Q: What does rev-vdW-DF2 give for the band of the bend of CH bonded to two C and Ir (mixed with the skeletal bend at CH bonded to two C and Ir; the 2nd highest in wavenumber of 5 such; one mode per cell) at the reacting site after the step O-H* + Ir(MeCp)(chd) → O-Ir(chd)* + MeCpH (chd = 1,3-cyclohexadiene) on alpha-cristobalite SiO2 (101) surface carrying 4.9 × 10¹⁴ single silanols/cm² (1.6 nm² surface cell) (remark: such values missed their lab check in r2SCAN+rVV10; the product may have lower forms)?
A: The band position (harmonic approximation) is 1004 1/cm.